Computed values

Compound & Symmetry & Theory & Result \\
\hline
V$_6$CrNi & Cmmm & r2SCAN meta-GGA & reflectance (450 nm) 54 %; reflectance (550 nm) 60 %; reflectance (633 nm) 63 %; reflectance (650 nm) 64 % \\
La3CoZn & C2/m & r2SCAN meta-GGA & bulk modulus 40 GPa \\